Simulation summary

1. I/NiAl(110) with 13.0 I atoms nm⁻² adsorbed on the originally clean surface, simulation cell with a 0.92 nm² cross-section parallel to the surface: r2SCAN+rVV10 (remark: a rebuilt layer, which a real surface needn't reach; from a provisional projection) mean ICOHP of the intact Ni–Al back bonds before modification, for surface Ni bonded to 1 I of the added atoms -1.55 eV, bond-averaged ICOHP for intact back bonds from surface Ni with 1 added I to neighboring Al, after modification -1.57 eV
2. amorphous SiO2 with one OH group to six Si (modelled as Si36O75H6), reaction Si-O + H2O → Si-OH + H-O of one molecule with one Si-O bond, at one 1.62 Å bond picked as typical, with the attacked Si bonded to 4 O, and the leaving O to 2 Si at an angle of 142° to the bond, at the transition state: r2SCAN+rVV10 (remark: the glass is a bond-switching model) ν$_{imag}$ (rest of the glass frozen) 621 1/cm, leaving-group distance d(Si–O_lg) at the attacked Si 1.92 Å, Si···O separation of the attacked centre and the guest molecule's O 1.88 Å, internuclear distance r from the transferred H to the O of the attacking molecule 1.18 Å, distance between the leaving O and the transferred H 1.22 Å
3. vapor-phase abstraction reaction of HfI$_4$ with hydrogen atoms producing HfI$_3$ and HI: PBE0-D3(BJ)//ωB97X-D3(BJ) (remark: the same calculation in ωB97M-V missed its lab check on activation energies; the saddle lies below the separated products; a lower saddle may exist; part of the path wasn't followed, so the barrier may be higher; strong spin-orbit coupling is left out) transition-state enthalpy at 298 K (relative to the separated reactants, doublet path) 43.5 kJ/mol
4. Al(CH$_3$CH(CH$_2$)CH$_3$)F$_2$* → Al(CH$_3$CH(CH$_2$)CH$_3$)F* + F* on the Al-terminated Al$_3$Ti(110) surface: r2SCAN+rVV10//rev-vdW-DF2 (remark: the same calculation in rev-vdW-DF2 missed its lab check) E$_a$ from the adsorbed reactant 0.70 eV, TS energy vs. gas-phase reactant -1.52 eV
5. isolated Ru adatom on Ir(111) covered with 0.25 ML of S: transition-state theory on r2SCAN+rVV10 (remark: not checked against measurements; functionals disagree on its spin; the added element's arrangement is assumed; the prefactor is assumed, and may be tenfold off) per-path rate constant for hopping in the lowest-barrier direction at 25 °C 12000 s⁻¹, per-path rate constant for hopping in the lowest-barrier direction at 100 °C 860000 s⁻¹, per-path rate constant for hopping in the lowest-barrier direction at 250 °C 1.2e+08 s⁻¹, per-path rate constant for hopping in the lowest-barrier direction at 400 °C 2e+09 s⁻¹
6. reaction CHC* + O* → C2* + OH* on the Ni(111) surface: rev-vdW-DF2 TS C···H distance (bond cleavage) 1.45 Å, H-O separation at the saddle point for the nascent bond 1.21 Å, ν‡ (magnitude of the imaginary frequency, fixed slab) 1504 1/cm, total net Bader charge of the adsorbed species in the TS geometry -1.42 e, ZPE difference between transition state and initial state -0.15 eV
7. pristine TiN (100) facet, C atom (bonded to 3 H and N; one of 8 alike) of intact adsorbed Zr(NMe2)4, adsorbate coverage of 0.86 per nm²: r2SCAN ΔSCF on r2SCAN+rVV10 geometries (remark: not checked against measurements) initial-state part of the C 1s shift (relative to C bonded to 3 H and N in gaseous Zr(NMe2)4, after adding the adsorbate-free surface's work function) 0.34 eV
8. amorphous phase of GeSe$_2$, reaction Se-Se + HF → Se-F + H-Se of one molecule with one Se-Se bond, at one 2.41 Å bond picked for a low transition state and for a low product, with the attacked Se bonded to 1 Ge and 1 Se, and the leaving Se to 1 Ge and 1 Se at an angle of 86° to the bond: PBE0-D3(BJ) on r2SCAN+rVV10 geometries (remark: barely checked against measurements; a learned potential made the glass; probably about 0.2 eV too low, to judge by coupled cluster on molecules) transition-state energy relative to the gas-phase molecule and pristine glass 1.11 eV, energy barrier relative to the most stable pre-reaction complex at the bond 1.60 eV
9. hcp Ru (11-23)[1-100] symmetric tilt grain boundary containing S, solute coverage of one atom per 0.83 nm²: DFT (r2SCAN) (remark: only its sign was checked against measurements; the host has moments that may be an artifact) ΔW$_{sep}$ per solute atom (Rice-Wang), solute at the most stable site of either fracture surface, negative for embrittlement -2.92 eV, Δ(2γ_int), solute at its most stable site on either fracture surface -0.57 J m-2
10. a single Ag adatom on Si(111), with one H on each top Si atom: rev-vdW-DF2 (remark: the same calculation in r2SCAN+rVV10 missed its lab check on metal adatoms) adatom binding energy relative to the free atom (negative = bound) -0.465 eV
11. Pt interstitial in a-W$_2$N, seeded in the largest open-volume sites and relaxed, site-averaged: DFT (r2SCAN) (remark: not checked against measurements; a learned potential made the glass) heat of solution relative to bulk Pt 0.07 eV
12. gas-phase fragmentation of precursor ion SiH$_2$(C$_2$H$_4$)⁺ to product ion SiH$_2$⁺ and neutral C$_2$H$_4$: ωB97M-V//ωB97X-D3(BJ) (remark: not checked against measurements) reaction energy for dissociation at 0 K 2.53 eV
13. amorphous indium gallium zinc oxide with an atomic ratio of In:Ga:Zn = 3:1:1, O atom (bonded to 2 In and 1 Ga; 2.83 Å from the defect) at an O vacancy holding one H (charge +1; as H on metal; the missing O was bonded to 3 In and 1 Ga; nearest metals Ga at 2.0 Å, In at 2.3 Å, In at 2.4 Å, In at 2.5 Å and In at 2.9 Å): DFT (r2SCAN) (remark: not checked against measurements; a learned potential made the glass; without the cell's charged background, about 0.2 eV higher per unit of positive charge; with the core hole its sign may differ) O 1s XPS binding energy shift (initial-state approximation) referenced to the mean of all O sites in the defect-free film 0.52 eV, initial-state contribution to the O 1s binding energy shift, referenced to the same atom with no defect present 0.31 eV
14. the gas-phase dissociative electron attachment e⁻ + SeMe2 → SeMe + CH3⁻: PBE0-D3(BJ)//ωB97X-D3(BJ) (remark: not checked against measurements) thermodynamic energy threshold E$_{thr}$ at 0 K 2.67 eV
15. alpha-Al$_2$O$_3$ in No. 167, Ru$_{\mathrm{i}}$, most stable geometry for each charge state: hybrid DFT (HSE06) (remark: not checked against measurements) relaxation volume at charge +2, Fermi level at the top of the valence band 15.5 Å^3, Ω$_{rel}$ for q = +2 with E$_F$ at the conduction-band minimum 31.9 Å^3, strain derivative of the defect formation energy, dE_f/dε, for biaxial tension in the (001) plane, q = +2, E$_F$ at the VBM -129 meV/%, strain coefficient of the formation energy for uniaxial stress along [100], tension positive, charge state q = +2, E$_F$ = VBM -45 meV/%
16. gas-phase dissociation ScCl3(NHMe2) → ScCl2(NHMe2) + Cl: r2SCAN-D4//ωB97X-D3(BJ) (remark: not checked against measurements) bond dissociation energy (BDE) at 0 K 5.42 eV